Simulation summary

MoRu3Al2 [P4/mmm, no. 123], (101) slab, 8.5 Å thick film; hybrid DFT (HSE06); work function φ 4.17 eV